DFT results

Crystal	Space group	Method	Peak electromechanical coupling k² of the shear thickness mode [%]	Maximum effective transverse piezoelectric coefficient e31,f [C/m2]	Largest piezoelectric energy harvesting (PEH) figure of merit [GPa]
zinc-blende CdTe	-	r²SCAN+rVV10 and r²SCAN	0.4	0.09	0.1
WOCl4	I4, No. 79	r²SCAN+rVV10 and r²SCAN	4.9	0.26	1.2
Lu2Cu2O5	Pna21, No. 33	r²SCAN and HSE06	0.0	0.11	0.1
MgAu2(SO4)4	Fdd2	r2SCAN	0.5	0.14	0.32
GaTaO4	Pnc2, No. 30	r2SCAN	11.5	1.81	15.4
V3MoO6	R3, No. 146	PBEsol+U	2.2	0.95	6.0
BaSrMgAsP	Cmc21, No. 36	r²SCAN+rVV10 and r²SCAN	6.8	0.69	3.6
Ba4OBr6	P63mc, No. 186	r²SCAN+rVV10 and r²SCAN	2.3	0.22	0.63